First-principles data

Compound & Theory & Remark & Length of the breaking Zr-Cl bond in the transition state [angstrom] & Cl-Al bond length in the transition state (forming bond) [angstrom] & Absolute value of the transition-state imaginary frequency, frozen slab [1/cm] & q$_{Bader}$(ads) at the TS [e] & Zero-point energy correction to the forward activation energy [eV] \\
\hline
ZrCpCl3_ads + Al(CH$_{3}$)$_{2}$_ads → ZrCpCl2_ads + Al(CH$_{3}$)$_{2}$Cl_ads on Al-terminated D0_23-ZrAl$_{3}$(110) & rev-vdW-DF2 & the barrier may be too low, as DFT didn't follow the whole path & 3.45 & 3.01 & 62 & -1.70 & 0.00 \\